Calculated properties

Ti$_4$FeRh$_3$ (P4/mmm) | r²SCAN | plasma frequency: 3.90 eV | √⟨v_F²⟩: 3.35 ×10⁵ m/s | ρλ: 11.9 ×10⁻¹⁶ Ω m² | lowest plasma frequency ω$_p$: 3.71 eV | largest principal plasma frequency: 4.00 eV | ρ × λ (best axis): 11.1 ×10⁻¹⁶ Ω m²
VMn$_2$Rh (P4/mmm) | r²SCAN | plasma frequency: 4.49 eV | √⟨v_F²⟩: 5.28 ×10⁵ m/s | ρλ: 13.8 ×10⁻¹⁶ Ω m² | lowest plasma frequency ω$_p$: 4.46 eV | largest principal plasma frequency: 4.56 eV | ρ × λ (best axis): 13.1 ×10⁻¹⁶ Ω m²
CoZn3 (I4/mmm) | r²SCAN | plasma frequency: 1.73 eV | √⟨v_F²⟩: 3.38 ×10⁵ m/s | ρλ: 61.1 ×10⁻¹⁶ Ω m² | lowest plasma frequency ω$_p$: 1.62 eV | largest principal plasma frequency: 1.94 eV | ρ × λ (best axis): 50.6 ×10⁻¹⁶ Ω m²
Y$_3$Pd$_2$Ga$_7$ (Cmmm) | r²SCAN | plasma frequency: 4.39 eV | √⟨v_F²⟩: 5.97 ×10⁵ m/s | ρλ: 16.5 ×10⁻¹⁶ Ω m² | lowest plasma frequency ω$_p$: 2.70 eV | largest principal plasma frequency: 5.10 eV | ρ × λ (best axis): 12.9 ×10⁻¹⁶ Ω m²